Within HSE, Ta3CrC4 [P4/mmm, tetragonal] is found to have a D(E) averaged from about 0.4 eV below to about 0.4 eV above EF of 0.240 states/eV per atom, a spin polarisation in the vicinity of the Fermi level of 16.40 % and a maximum local spin moment of 2.483 μB.
A (110)-oriented surface of protactinium tetrachloride (PaCl4) [I41/amd, tetragonal] (8.8 Å thick) was studied in mTASK, where its valence band maximum below the vacuum level equals 5.56 eV.